platinum dialuminide in Fm-3m, interstitial carbon, ground-state site, C displaces host Pt from its site, 5-fold Al coordination, ejected Pt off the lattice / r²SCAN / C LVM energy (lowest of 3 modes, fixed host) 48 meV / C LVM energy (middle of 3 modes, fixed host) 54 meV / highest vibrational mode energy ħω of C (host atoms fixed) 56 meV